[rev-vdW-DF2//r2SCAN+rVV10] clean (0001) surface of ruthenium, bis(ethylcyclopentadienyl)ruthenium adsorbed on a full inhibitor layer of pyridine (bound by pyridine → pyridine*; 2.5 per nm²), less one molecule per cell,, lateral cell area: 1.57 nm² (remark: not checked against measurements): molecular E_ads, negative for exothermic adsorption = -1.06 eV
[r2SCAN+rVV10] tetragonal (P42/nmc) ZrO2 with Al on 6.25% of the cation sites and compensating vacancies on 1.56% of the O sites, clamped to the polar phase's (111) plane at -3% biaxial strain, in its own lowest orientation, one quasi-random Zr30Al2O63 cell: cell volume normalised by the number of cation sites = 33.25 Å³, mean of the two in-plane normal stresses (positive in tension) = -2.6 GPa
[LAK on r2SCAN geometries] indium gallium oxide (amorphous, 3 In per 1 Ga), Ga atom (bonded to 4 O at 1.78 to 1.88 Å), quenched, defect-free, sample ID 4 (remark: such values missed their lab check; a learned potential made the glass): gallium-71 quadrupolar coupling C_Q = 28.0 MHz
[transition-state theory on ωB97M-V//r2SCAN+rVV10] amorphous HfO2 surface with an OH density of 6.7 nm⁻², reaction Zr(NMe2)4 → ZrC8H24N4(H)* (in which the surface's O-H bond parts, with what it took from the surface in brackets; Zr(NMe2)4 = tetrakis(dimethylamido)zirconium), surface cell area 1.19 nm², p = 10 Pa (remark: r2SCAN+rVV10 missed its lab check on sticking probabilities; from a constrained structure, not a true saddle; one patch of a glass that a learned potential made; with estimated vibrations): log10 of the back-reaction rate constant in s⁻¹ at 250 °C = 6.8, log10(r_fwd / s⁻¹) per site at 250 °C, reverse reaction neglected = 4.1
[r2SCAN with HSE06 band edges] Al2MgO4 spinel, point defect N_O (remark: the carriers may be the host's own; a charge may not be stable; this method missed its lab check): maximum stable charge state = 4 e
[r2SCAN+rVV10] α-cristobalite SiO2(101) with 4.9 single silanols per nm², etch step (*O)3Si(OH) + HCl(g) → (*O)3SiCl + H2O(g) (HCl replacing OH), 1.63 nm² cell (remark: not checked against measurements): adsorption energy before reaction (negative if bound) = -0.44 eV, reaction energy from the separated reactants to the separated products = 0.30 eV, energy of the separated products relative to the separated reactants, at the most favourable site found = 0.20 eV, ΔE_rxn (separated reactants → adsorbed products, before desorption) = -0.09 eV, energy to desorb the gaseous product = 0.39 eV
[RPBE ΔSCF on r2SCAN+rVV10 geometries] pristine iridium (111) substrate, surface Ir atom (bonded to 9 Ir, and to O of the adsorbate; level with the adsorbate-free surface's top heavy atom) beside intact adsorbed N2O, areal coverage of 0.98 per square nanometer (remark: at best metastable, as a reacted form is lower): binding energy E_b of the iridium 4f7/2 level with respect to the Fermi energy after calibration to one experimental line = 60.74 eV, Ir 4f7/2 chemical shift referenced to the substrate's own Ir 4f7/2 line = -0.06 eV
[HSE06 ΔSCF on r2SCAN geometries] In-Ga-Zn oxide (amorphous, 1:1:2 metal atomic ratio), O atom (neighbours Zn at 1.96 Å (which has 4 O), In at 2.05 Å (4 O), In at 2.14 Å (5 O); 2.45 Å from the defect) at an O vacancy (charge +2; the missing O was bonded to 2 In and 1 Ga; nearest metals In at 2.2 Å, Ga at 2.5 Å, In at 2.5 Å, Zn at 3.4 Å and In at 3.9 Å) (remark: not checked against measurements; a learned potential made the glass; includes a lasting rearrangement of the glass; without the cell's charged background, about 0.2 eV higher per unit of positive charge): O 1s core-level shift (CLS) from the mean O binding energy in the pristine film = -0.50 eV